DFT results

Compound & Symmetry & Case & Functional & Remark & Result \\
\hline
Cd2AsPSe6 & - & neutral Se-on-Cd antisite (site 2 of 2) in a sheet, 30-atom cell, from the pure elements & r2SCAN & doubtful: it includes the strain energy of another functional's geometry & formation energy 3.04 eV \\
zirconium titanium niobium nitride (ZrTi₃Nb₂N₆) & P4/mmm, tetragonal & C(N) (next to 6 Ti), doped with 16.7% carbon & LDA+SOC & - & density of states within about 0.4 eV of the Fermi level 0.402 states/eV per atom \\